Calculated properties

- Pd2Si (P-62m), free-standing 0.19 nm thick (0001) film, 1 atomic layer, both faces Pd/Si-terminated and cut 1.75 Å above the next Pd/Si layer, 300 K, current along [1-100]: PBEsol + non-self-consistent spin-orbit coupling on rescaled r²SCAN geometries (remark: not checked against measurements) Sharvin conductance per width G_Sh/W at a Fermi-level offset of +0.1 eV 3.58 G₀/nm
- melt-quenched amorphous InGaZnO4 (quench rate 3 K/ps), Ga atom (neighbours O at 1.80, 1.82 and 1.83 Å; nearest metal Ga at 2.59 Å; 1.74 Å from the defect) at an O vacancy holding one H (charge 0; as H on metal; the missing O was bonded to 3 Ga; nearest metals Ga at 1.7 Å, Ga at 1.9 Å, Ga at 2.2 Å, Ga at 3.0 Å and Zn at 3.4 Å): r²SCAN (remark: a learned potential made the glass; this form is never the stable one in HSE06) s-projected atomic spin population (PAW sphere) 0.030 electrons, p-projected spin density integrated over the atomic PAW sphere 0.065 electrons, local d spin magnetization in the PAW sphere 0.020 electrons